Computed values

B in place of Si at the MoSi2(110) (tetragonal) / TiN(111) (Ti-terminated) coincidence interface, one solute atom per 0.71 nm², with TiN strained 0.9% and 0.6% to fit a 4:9 surface-cell match at 0.1° rotation by r2SCAN (remark: not checked against measurements; an idealized interface, with no sites tried inside the TiN; the conductor would break within itself first) -> fracture-surface segregation energy of a substitutional solute relative to bulk MoSi2, solute on the MoSi2 side (negative if bound) -0.32 eV